Simulation summary

r2SCAN meta-GGA run on IrLi5O4 (C2/m, monoclinic) finished: ΔHf = -1.72 eV atom⁻¹
r2SCAN meta-GGA run on La2YSn2 (P4/mbm) finished: La magnetic moment = 0.08 μ_B, Y magnetic moment = 0.13 μ_B
r2SCAN meta-GGA run on ordered Ta0.75Nb0.25 (P4/mmm, tetragonal) finished: CIE 1976 lightness = 70, CIE 1976 a* coordinate = 8, CIELAB b* = -4, metric chroma C*ab = 9
r2SCAN shifted to the HSE06 gap run on strontium orthosilicate (P21/m, monoclinic) finished: refractive index for 589 nm light polarised parallel to the b-axis = 1.70, refractive index n at 49° from [100] (λ = 589 nm) = 1.71, refractive index at 589 nm at 30° to the c axis = 1.73 [experimental value: Sr2SiO4 (phase not stated): refractive index 1.752 (at 656.3 nm, greatest principal value)]
r2SCAN+rVV10 run on GeVTe4 (Cmc21, orthorhombic) finished: hole effective mass along the a axis = 0.45 m_0, mh* (∥ c) = 1.8 m_0, hole effective mass along the b axis = 20 m_0
r2SCAN meta-GGA run on GaCu2Y3 (P4/mmm, tetragonal) finished: 450 nm reflectance = 42 %, 550 nm reflectance = 51 %, 633 nm reflectance = 51 %, 650 nm reflectance = 52 %
r2SCAN meta-GGA run on GaLaGe (Cc, monoclinic) finished: imaginary part of the dielectric constant due to interband transitions at 0.5 eV = 63, imaginary part of the dielectric constant due to interband transitions at 0.75 eV = 43, imaginary part of the dielectric constant due to interband transitions at 1 eV = 34, imaginary part of the dielectric constant due to interband transitions at 1.25 eV = 28, imaginary part of the dielectric constant due to interband transitions at 1.5 eV = 24, imaginary part of the dielectric constant due to interband transitions at 2 eV = 16
r2SCAN meta-GGA run on NaEuAg2In4 (Amm2) finished: 5d-projected electron count per Eu site in the occupied bands = 1.7, Eu 5d-band center vs. EF (occupied states) = -2.89 eV, 4f-projected electron count per Eu site in the occupied bands = 6.9, Eu 4f-band center vs. EF (occupied states) = -0.36 eV, 4d-projected electron count per Ag site in the occupied bands = 9.7, Ag 4d-band center vs. EF (occupied states) = -5.29 eV
r2SCAN+rVV10 run on C4H8BNaO4 (C2/c, monoclinic) finished: hydrostatic pressure coefficient of the energy gap = 153 meV/GPa, calculated V(dE_g/dV) = -1.79 eV, calculated dE_g^dir/d ln V = -1.79 eV, bulk modulus under hydrostatic loading = 11.7 GPa
r2SCAN meta-GGA run on lead magnesium tungstate (Pnma, orthorhombic) finished: hole effective mass along the b axis = 0.42 m_0, mh* (∥ c) = 0.92 m_0, hole effective mass along the a axis = 1.1 m_0
r2SCAN+rVV10 run on Bi3GeS6 (Cmc21, orthorhombic) finished: Bi-6s N(EF) per eV per Bi atom = 0.006, Bi-6p N(EF) per eV per Bi atom = 0.77, Ge-4s N(EF) per eV per Ge atom = 0.24, Ge-4p N(EF) per eV per Ge atom = 0.055, S-3p N(EF) per eV per S atom = 0.17
r2SCAN meta-GGA run on ScGeSbO6 (P42nm) finished: Pugh's ductility index (B/G) = 1.88, longitudinal sound velocity = 8.05 km s⁻¹, S-wave velocity VS = 4.49 km s⁻¹, average elastic wave velocity vm = 5.00 km s⁻¹, T_Debye = 672 K, minimum lattice thermal conductivity = 1.9 W/m·K
r2SCAN meta-GGA run on Ag2RhSr4 (C2/m, monoclinic) finished: shear modulus of elasticity = 11.9 GPa, modulus of elasticity = 31.1 GPa, Poisson's ratio (μ) = 0.31, D_calc = 4.71 g cm⁻³, bulk modulus under hydrostatic loading = 25.5 GPa, universal anisotropy factor AU = 1.0
r2SCAN meta-GGA run on La4MgAg5 (P4/mmm) finished: Re(ε) at 633 nm = -7.6, ε2 at 633 nm = 16
r2SCAN meta-GGA run on Mg2CoSn2 (C2/c) finished: Co-3d N(EF) per eV per Co atom = 1.08, Sn-5s N(EF) per eV per Sn atom = 0.036, Sn-5p N(EF) per eV per Sn atom = 0.50
r2SCAN meta-GGA run on BiSnPd2 (Pbcm, orthorhombic) finished: imaginary part of the dielectric constant due to interband transitions at 3 eV = 8.2, imaginary part of the dielectric constant due to interband transitions at 5 eV = 5.7
r2SCAN meta-GGA run on rubidium hypophosphite (Pnma, orthorhombic) finished: bulk modulus K = 16 GPa
r2SCAN meta-GGA run on AgYS2 (Pnma, orthorhombic) finished: mh* (∥ c) = 0.62 m_0, hole effective mass along the a axis = 0.91 m_0, hole effective mass along the b axis = 1.8 m_0
r2SCAN+U run on PuCs2I2Cl4 (C2/m, monoclinic) finished: net spin moment = 0.00 Bohr magnetons per atom
GW (G0W0@r2SCAN) run on NbAl3Sr3Si2O14 (P321, trigonal) finished: calculated VBM–CBM gap = 6.66 eV
r2SCAN meta-GGA run on Sn2Cu2HfSc (P3m1, trigonal) finished: 3d-projected electron count per Sc site in the occupied bands = 2.0, Sc 3d-band center vs. EF (occupied states) = -2.23 eV, 5d-projected electron count per Hf site in the occupied bands = 3.2, Hf 5d-band center vs. EF (occupied states) = -2.67 eV, 3d-projected electron count per Cu site in the occupied bands = 9.7, Cu 3d-band center vs. EF (occupied states) = -3.88 eV
r2SCAN meta-GGA run on Sr3PdP4 (Immm) finished: 4d-projected electron count per Pd site in the occupied bands = 9.2, Pd 4d-band center vs. EF (occupied states) = -3.63 eV, 3p-projected electron count per P site in the occupied bands = 4.2, P 3p-band center vs. EF (occupied states) = -3.11 eV
r2SCAN meta-GGA run on PtRhP (Pcca, orthorhombic) finished: unscreened free-carrier plasma energy ħω_p = 4.74 eV, smallest principal value of unscreened ħω_p = 4.31 eV, lowest plasmon energy = 21.57 eV, solar absorptance of an opaque sample = 44 %, luminous transmittance T_lum for a 10 nm thin film = 27 %, hyperbolic bandwidth = 0.00 eV
r2SCAN+U+rVV10 run on MnTl2Cl5 (Cm, monoclinic) finished: calculated VBM–CBM gap = 0.90 eV
r2SCAN+rVV10 run on MgCaSrP2 (Cmc21, orthorhombic) finished: bulk modulus K = 50 GPa
r2SCAN meta-GGA run on AlGa8Sc2 (P4/mmm, tetragonal) finished: volume-normalised absorption cross-section of a small spherical particle in water over 400–700 nm = 8.9 μm²/μm³, volume-normalised absorption cross-section of a small spherical particle in water over 700–1350 nm = 2.7 μm²/μm³
r2SCAN+rVV10 shifted to the HSE06 gap run on ordered InAs0.5P0.5 (P-4m2, tetragonal) finished: calculated offset of the absorption onset above the band gap = 0.06 eV, lowest photon energy with direct absorption coefficient α_dir ≥ 10 μm⁻¹ = 2.35 eV, α at 589 nm (direct transitions only) = 7.4 per μm, limiting efficiency of a 0.5-micrometre-thick solar cell based on the direct absorption spectrum = 27.1 %
r2SCAN+rVV10 run on SrAgCsBr4 (P21/m, monoclinic) finished: distance to the convex hull = 45 meV/atom, E_coh = 3.41 eV atom⁻¹, D_calc = 4.48 g cm⁻³
r2SCAN meta-GGA run on BiAc3K4O8 (R-3m, rhombohedral) finished: valence-band separation Ev1 − Ev2 = 0.41 eV
r2SCAN+rVV10 shifted to the HSE06 gap run on Bi2Mn2Ba (I4/mmm, tetragonal) finished: refractive index perpendicular to the c axis at 589 nm = 4.25, c-axis refractive index at 589 nm = 5.20
r2SCAN+U run on BaHgNiF6 (P-31c) finished: fully spin-polarised energy range at the top of the valence band = 0.07 eV, opposite-spin CBM relative to the overall CBM = 0.04 eV
r2SCAN meta-GGA run on Bi4Ba8O17 (Cm, monoclinic) finished: electron effective mass at 5° from the c axis = 0.78 m_0, electron effective mass along b = 3.3 m_0, electron eff. mass (5° off the (100) normal) = 7.8 m_0